Compound & Symmetry & Functional & Resistivity at 300 K of a square wire 8 nm wide in r2SCAN [μΩ cm] \\
\hline
ScC & Pmmn & DFT (r2SCAN) & 61.9 \\
Pt₂Ga₃ & P-3m1 & DFT (r2SCAN) & 32.1 \\
CsCo₂As₂ & I4/mmm & DFT (r2SCAN) & 29.2 \\
W₂Tc₅Ge₂ & I4/mmm & DFT (r2SCAN) & 32.6 \\
Rb₃Zn₄As₄Br & P4/mmm & DFT (r2SCAN) & 30.9 \\
Hf2B2C & P63/mmc & DFT (r2SCAN) & 22.8 \\
V₂CH₂ & P-3m1 & DFT (r2SCAN) & 18.2 \\
ZrBeC & P63/mmc & DFT (r2SCAN) & 29.2 \\
LiSmBi2 & P4/nmm & DFT (r2SCAN) & 55.3 \\
Mg₂TiN₂ & P-3m1 & DFT (r2SCAN) & 22.6 \\
Sn₃As₂ & R-3m & DFT (r2SCAN) & 44.1 \\
ZrN & R-3m & DFT (r2SCAN) & 23.5 \\
NaCl-type TbAs & - & DFT (r2SCAN) & 110.5 \\
Dy₃GaSn₄ & P-6 & DFT (r2SCAN) & 56.9 \\
HfSiTe & P4/nmm & DFT (r2SCAN) & 30.7 \\
TiMo₂C₂ & R-3m & DFT (r2SCAN) & 30.7 \\